| Compound | Functional | Remark | Result |
|---|---|---|---|
| junction between β-(Al0.75Ga0.25)2O3 and β-(Al0.375Ga0.625)2O3, pseudomorphic on β-Al1.25Ga0.75O3(010) | a dielectric-dependent hybrid + SOC | - | conduction band discontinuity ΔE_c (positive if higher in the second layer) -0.752 eV; theoretical energy gap of the first layer 7.00 eV; theoretical energy gap of the second layer 6.10 eV |
| junction between In0.25Al0.625Ga0.125As0.25P0.75 and InAlAs (In fraction 0.3125), pseudomorphic on In0.5625Al0.4375P(001) | HSE06 + SOC | - | conduction band discontinuity ΔE_c (positive if higher in the second layer) 0.244 eV; valence band discontinuity ΔE_v (positive if higher in the first layer) -0.343 eV; theoretical energy gap of the first layer 1.93 eV; theoretical energy gap of the second layer 1.83 eV |
| junction between AlAsP (P fraction 0.4375) and InGaAs (In fraction 0.1875), pseudomorphic on GaAs(001) | HSE06 + SOC | - | conduction band discontinuity ΔE_c (positive if higher in the second layer) -0.0764 eV; valence band discontinuity ΔE_v (positive if higher in the first layer) -0.803 eV; theoretical energy gap of the first layer 1.91 eV; theoretical energy gap of the second layer 1.03 eV |
| Al0.4375Ga0.5625P/GaP on GaP(001) | HSE06 + SOC | - | conduction band discontinuity ΔE_c (positive if higher in the second layer) 0.256 eV; valence band discontinuity ΔE_v (positive if higher in the first layer) -0.254 eV; theoretical energy gap of the first layer 2.22 eV; theoretical energy gap of the second layer 2.22 eV |
| junction between AlAs and ZnCdS (Zn fraction 0.6875), pseudomorphic on GaAs(110) | HSE06 + SOC | this method failed a lab check: barrier for electrons | conduction band discontinuity ΔE_c (positive if higher in the second layer) -0.475 eV |
| Cd0.75Mg0.25S/MgS0.0625Se0.9375 on InP(001) | HSE06 + SOC | - | conduction band discontinuity ΔE_c (positive if higher in the second layer) 0.946 eV; valence band discontinuity ΔE_v (positive if higher in the first layer) 0.0619 eV; theoretical energy gap of the first layer 2.54 eV; theoretical energy gap of the second layer 3.54 eV |
| junction between ZnO and Mg0.25Cd0.25Zn0.5O, pseudomorphic on ZnO(10−10) | HSE06 + SOC | - | conduction band discontinuity ΔE_c (positive if higher in the second layer) -0.228 eV; theoretical energy gap of the first layer 2.47 eV; theoretical energy gap of the second layer 2.47 eV |
| junction between AlAsP (P fraction 0.3125) and AlAs, pseudomorphic on GaAs(001) | HSE06 + SOC | - | conduction band discontinuity ΔE_c (positive if higher in the second layer) 0.147 eV; valence band discontinuity ΔE_v (positive if higher in the first layer) -0.105 eV; theoretical energy gap of the first layer 1.93 eV; theoretical energy gap of the second layer 1.97 eV |
| junction between InAs and AlGaSb (Al fraction 0.625), pseudomorphic on InAs(001) | HSE06 + SOC | - | conduction band discontinuity ΔE_c (positive if higher in the second layer) 1.37 eV; valence band discontinuity ΔE_v (positive if higher in the first layer) -0.388 eV; theoretical energy gap of the first layer 0.300 eV; theoretical energy gap of the second layer 1.28 eV |
| junction between GaSb and AlGaSb (Al fraction 0.0625), pseudomorphic on GaSb(110) | HSE06 + SOC | - | conduction band discontinuity ΔE_c (positive if higher in the second layer) 0.0207 eV; valence band discontinuity ΔE_v (positive if higher in the first layer) 0.0265 eV; theoretical energy gap of the first layer 0.593 eV; theoretical energy gap of the second layer 0.640 eV |
| junction between GaAs and In0.125Al0.25Ga0.625As, pseudomorphic on GaAs(001) | HSE06 + SOC | - | conduction band discontinuity ΔE_c (positive if higher in the second layer) 0.0959 eV; valence band discontinuity ΔE_v (positive if higher in the first layer) 0.0788 eV; theoretical energy gap of the first layer 1.30 eV; theoretical energy gap of the second layer 1.48 eV |
| junction between AlAsSb (Sb fraction 0.1875) and InAlAs (In fraction 0.8125), pseudomorphic on InP(001) | HSE06 + SOC | - | conduction band discontinuity ΔE_c (positive if higher in the second layer) -0.565 eV; valence band discontinuity ΔE_v (positive if higher in the first layer) -0.176 eV; theoretical energy gap of the first layer 1.49 eV; theoretical energy gap of the second layer 0.751 eV |
| junction between ZnO and CdZnO (Cd fraction 0.25), pseudomorphic on In0.25Ga0.75N(0001) | HSE06 + SOC | - | conduction band discontinuity ΔE_c (positive if higher in the second layer) -0.500 eV; theoretical energy gap of the first layer 2.48 eV; theoretical energy gap of the second layer 1.88 eV |
| junction between In0.125Al0.5625Ga0.3125As and In0.125Al0.4375Ga0.4375As, pseudomorphic on InP(001) | HSE06 + SOC | - | conduction band discontinuity ΔE_c (positive if higher in the second layer) -0.109 eV; valence band discontinuity ΔE_v (positive if higher in the first layer) -0.0811 eV; theoretical energy gap of the first layer 1.49 eV; theoretical energy gap of the second layer 1.30 eV |
| junction between InGaSb (In fraction 0.3125) and InAlSb (In fraction 0.1875), pseudomorphic on GaSb(001) | HSE06 + SOC | - | conduction band discontinuity ΔE_c (positive if higher in the second layer) 0.552 eV; valence band discontinuity ΔE_v (positive if higher in the first layer) 0.404 eV; theoretical energy gap of the first layer 0.351 eV; theoretical energy gap of the second layer 1.31 eV |
| junction between Si0.6875Ge0.1875Sn0.125 and SiGe (Ge fraction 0.34375), pseudomorphic on Si0.75Ge0.25(001) | HSE06 + SOC | - | conduction band discontinuity ΔE_c (positive if higher in the second layer) 0.0825 eV; valence band discontinuity ΔE_v (positive if higher in the first layer) 0.284 eV; theoretical energy gap of the first layer 0.629 eV; theoretical energy gap of the second layer 0.996 eV |
| junction between AlGaN (Al fraction 0.1875) and GaN, pseudomorphic on Al0.1875Ga0.8125N(10−10) | HSE06 + SOC | - | conduction band discontinuity ΔE_c (positive if higher in the second layer) -0.186 eV; theoretical energy gap of the first layer 3.62 eV; theoretical energy gap of the second layer 3.29 eV |
| GaSb/AlAs0.3125Sb0.6875 on GaAs0.1875Sb0.8125(110) | HSE06 + SOC | - | conduction band discontinuity ΔE_c (positive if higher in the second layer) 0.157 eV; valence band discontinuity ΔE_v (positive if higher in the first layer) 0.692 eV; theoretical energy gap of the first layer 0.657 eV; theoretical energy gap of the second layer 1.51 eV |
| Si0.625Ge0.375/Si0.875Ge0.03125Sn0.09375 on Ge0.96875Sn0.03125(001) | HSE06 + SOC | - | conduction band discontinuity ΔE_c (positive if higher in the second layer) -0.0857 eV; valence band discontinuity ΔE_v (positive if higher in the first layer) 0.0718 eV; theoretical energy gap of the first layer 0.517 eV; theoretical energy gap of the second layer 0.504 eV |
| junction between CdSe and CdMgSe (Cd fraction 0.625), pseudomorphic on Zn0.125Cd0.875Se(001) | HSE06 + SOC | - | conduction band discontinuity ΔE_c (positive if higher in the second layer) 0.434 eV; valence band discontinuity ΔE_v (positive if higher in the first layer) 0.272 eV; theoretical energy gap of the first layer 1.37 eV; theoretical energy gap of the second layer 2.08 eV |
| junction between AlSb and CdSe, pseudomorphic on AlSb(110) | HSE06 + SOC | this method failed a lab check: barrier for electrons | conduction band discontinuity ΔE_c (positive if higher in the second layer) -1.36 eV |
| junction between SrZrO3 and La0.5Y0.5ScO3, pseudomorphic on LaScO3(001) | a dielectric-dependent hybrid + SOC | this method failed a lab check: barrier for electrons | conduction band discontinuity ΔE_c (positive if higher in the second layer) 0.892 eV |
| junction between Ba0.5Pb0.5ZrO3 and LaAl0.25Sc0.75O3, pseudomorphic on Ba0.5Pb0.5Hf0.5Ti0.5O3(001) | a dielectric-dependent hybrid + SOC | this method failed a lab check: barrier for electrons | conduction band discontinuity ΔE_c (positive if higher in the second layer) 1.64 eV |
| junction between GaN and InGaN (In fraction 0.125), pseudomorphic on ZnO(0001) | HSE06 + SOC | - | conduction band discontinuity ΔE_c (positive if higher in the second layer) -0.291 eV; theoretical energy gap of the first layer 3.04 eV; theoretical energy gap of the second layer 2.69 eV |